First-principles data

Within r2SCAN+rVV10 with HSE06 band edges, F-43m HoAuSn(110) on Fd-3m Ge(110) (remark: 4f levels left out) is found to have an E<sub>v</sub>(film) - E<sub>v</sub>(substrate) of -0.187 eV and an E<sub>c</sub>(film) - E<sub>c</sub>(substrate) of -0.818 eV. Within r2SCAN+rVV10 with HSE06 band edges, tetragonal scandium vanadate (100) on chalcopyrite silver aluminum telluride (101) is found to have an E<sub>v</sub>(film) - E<sub>v</sub>(substrate) of -3.53 eV and an E<sub>c</sub>(film) - E<sub>c</sub>(substrate) of -1.36 eV.